Calculations on the reaction Ti-O + H2 → Ti-H + H-O of one molecule with one Ti-O bond in SrTiO$_{3}$ (amorphous) (single representative site, bond length 1.74 Å, nearest neighbors 5 O for the attacked Ti and 1 Ti and 3 Sr for the leaving O, whose other bonds lie at 111°, 127° and 142° to the breaking bond) with r2SCAN+rVV10 (remark: not checked against measurements; a learned potential made the glass; other bonds change too; the search is unsure in glasses with a metal) yield an insertion energy of the intact molecule from the gas phase to a site beside the bond in the empty glass of 0.53 eV.

Calculations on the reaction C=C + NH3 → C(NH2)-CH of one molecule with one C=C bond in a-C:H network whose H atomic fraction is 36% (represented by C$_{96}$H$_{54}$) (at one 1.34 Å bond picked as typical, with the attacked C bonded to 1 H and 2 C, and the double bond's other C to 3 C at angles of 117° and 126° to the bond) with r2SCAN+rVV10 (remark: not checked against measurements; the glass is a bond-switching model) yield an insertion energy of the intact molecule from the gas phase to a site beside the bond in the empty glass of 0.62 eV.